First-principles data

MgGa2SiN4(1 0 0) surface in I-42m, #121, 11.4 Å film by DFT-PBEsol → surface energy 3.3 J/m2
Ca3Ga4Si2(0 0 1) surface in C2/m, #12, 16.5 Å film by HISS (remark: doubtful: it includes the strain energy of another functional's geometry) → surface energy 0.8 J/m2
InAlSe2(0 0 1) surface in C2/c, #15, 22.1 Å film by hybrid DFT (HSE06) → surface energy 0.4 J/m2
FeBi2F8(0 1 0) surface in C2/m, #12, 3.7 Å film by PBEsol+SOC (remark: doubtful: it includes the strain energy of another functional's geometry) → surface energy 0.3 J/m2
La2AgCu in Pmc21, (110) surface, 7.3 Å film by BEEF-vdW (remark: doubtful: it includes the strain energy of another functional's geometry) → surface energy 0.9 J/m2
Sr2NiCu(10-10) surface in P6_3/mmc, #194, 10.8 Å film by HSEsol (remark: doubtful: it includes the strain energy of another functional's geometry) → surface energy 0.8 J/m2
La2RuFeSi4(0 1 0) surface in Amm2, #38, 10.5 Å film by DFT (r2SCAN) (remark: doubtful) → surface energy 1.5 J/m2
Zr6SnBi2(10-10) surface in P-62m, #189, 20.0 Å film by AM05 (remark: doubtful: it includes the strain energy of another functional's geometry) → surface energy 1.5 J/m2
PtNiCu3(0 1 0) surface in Imm2, #44, 3.5 Å film by MACE-MPA-0 (machine-learned potential) → surface energy 1.6 J/m2
Ta6VFe(1 0 0) surface in I4/mmm, #139, 6.7 Å film by DFT-PBEsol → surface energy 2.7 J/m2
Sc2Co3Ga(10-10) surface in P6_3/mmc, #194, 4.3 Å film by PET-OMat-S (machine-learned potential) → surface energy 1.7 J/m2
BaPt2Zn2(1 0 0) surface in I4/mmm, #139, 8.6 Å film by hybrid DFT (HSE06) (remark: doubtful: it includes the strain energy of another functional's geometry) → surface energy 0.9 J/m2
WC-type HfS in P-6m2, (11-20) surface, 10.1 Å film by DFT (r2SCAN) → surface energy 2.0 J/m2
FeCoNi3 in Cmcm, (001) surface, 13.9 Å film by EAM (force field) → surface energy 1.9 J/m2
La2RhAs2(11-20) surface in P6_3/mmc, #194, 4.2 Å film by r2SCAN+rVV10 → surface energy 1.2 J/m2
Ti2Rh3Cu(10-10) surface in P-3m1, #164, 11.1 Å film by rev-vdW-DF2 (remark: doubtful: it includes the strain energy of another functional's geometry) → surface energy 2.5 J/m2